We ran r2SCAN meta-GGA on AgNi4 (C2/m, no. 12) and found that its net moment is 0.57 μB per atom.
When RhTi3 (Cmcm, no. 63) is calculated with r2SCAN meta-GGA, the volume is 15.6 Å³ per atom.
When Au2LaRbBr6 (R3, no. 146) (constrained to the RbLaIn2Br6 lattice) is calculated with r2SCAN meta-GGA, the mean distance to the nearest neighbour is 2.755 Å and the mean distance from the Au site to its 6 nearest neighbours is 3.182 Å.
When MoTaCSe2 (P3m1, no. 156) is calculated with HSE06+D3(BJ), the elastic constant C33 is 116.6 GPa, the elastic constant C44 is 49.13 GPa and the Poisson's ratio (Hill average) is 0.214.